Simulation summary

Ni3SiGe3 (Cm) by RPA@r2SCAN => enthalpy of mixing ΔH_mix from the R-3m end members Ni3Si4 and Ni3Ge4 -3.747 meV atom⁻¹